r2SCAN meta-GGA run on melt-quenched amorphous InGaZnO₄ (quench rate 270 K/ps), Zn atom (neighbours O at 1.92, 1.96 and 1.97 Å; H at 1.78 Å; nearest metal Ga at 2.97 Å; 1.78 Å from the defect) at an O vacancy holding one H (charge +1; as H on metal; the missing O was bonded to 2 In and 2 Zn; nearest metals Zn at 2.0 Å, Zn at 2.0 Å, In at 2.1 Å, Zn at 3.2 Å and Ga at 3.3 Å) (remark: not checked against measurements; a learned potential made the glass; includes a lasting rearrangement of the glass; without the cell's charged background, about 0.2 eV higher per unit of positive charge; with the core hole its sign may differ) finished: initial-state contribution to the Zn 1s binding energy shift from the average over Zn atoms in the defect-free film = 0.26 eV, initial-state ΔBE(Zn 1s) vs. the same atom without the defect = 0.54 eV
r2SCAN meta-GGA run on amorphous In-Ga-Zn oxide (In:Ga:Zn = 3:2:1), Zn atom (bonded to 5 O; 3.65 Å from the defect) at an O vacancy holding one H (charge +1; as H on metal; the missing O was bonded to 3 In and 1 Ga; nearest metals Ga at 2.1 Å, In at 2.2 Å, In at 2.3 Å, In at 2.6 Å and Zn at 3.6 Å) (remark: not checked against measurements; a learned potential made the glass; without the cell's charged background, about 0.2 eV higher per unit of positive charge; with the core hole its sign may differ) finished: initial-state contribution to the Zn 1s binding energy shift from the average over Zn atoms in the defect-free film = 0.09 eV, initial-state ΔBE(Zn 1s) vs. the same atom without the defect = 0.04 eV